Calculated properties

Calculations on the etch step (*Si)GeH(OH)2 + HF(g) + H2O(g) → *SiH + GeHF(OH)2(g) + H2O(g) (HF breaking the last Ge-Si back bond, with H2O as the proton's relay) on hydrogen-terminated silicon (111) with one Si-H bond per top-layer atom (cell area 1.15 nm²) with RPBE//r²SCAN+rVV10 (remark: not checked against measurements) yield a coadsorption energy E_coads of both reactant molecules (negative = bound) of -0.61 eV, an E(separated products) − E(separated reactants) of -0.53 eV, a reaction energy from separated reactants to adsorbed products of -0.51 eV and an energy required to desorb both gaseous products of -0.01 eV.
Calculations on the etch step (*O)3Si(OH) + HF(g) + H2O(g) → (*O)2SiF(OH) + *OH + H2O(g) (HF breaking the Si-O back bond, with H2O as the proton's relay) on a-SiO2, surface OH number density = 4.1 per nm² (one Si at the site coordinated before the step to O at 1.59, 1.61, 1.64 and 1.65 Å, 1.45 nm² simulation cell) with ωB97M-V//r²SCAN+rVV10 (remark: not checked against measurements; one patch of a glass that a learned potential made; one site of one small amorphous model; the surface is metastable, as it has a lower form) yield a coadsorption energy of the two molecules before reaction (negative = bound) of -1.28 eV, an E_rxn, isolated reactants to isolated products of -1.08 eV, an E_rxn at the best site found, isolated reactants to isolated products of -1.39 eV and a reaction energy from the separated reactants to the adsorbed products, before desorption of -1.82 eV.
With HSE06-D3(BJ)//r²SCAN+rVV10, we obtain for the etch step (*N)2(*NH)Hf(NH2) + HF(g) + H2O(g) → (*N)2(*NH)HfF + H2O(g) + NH3(g) (HF replacing NH2, with H2O as the proton's relay; Hf in place of the reacting Si atom; the site also has a dative bond to *NH) on (0001) surface of β-Si3N4 terminated by NH2 (6.0 nm⁻²) and NH (6.0 nm⁻²) (cell area 1.50 nm²) (remark: not checked against measurements; a lower adsorbed state, with the proton already passed, may exist) a coadsorption energy E_coads of both reactant molecules (negative = bound) of -1.21 eV.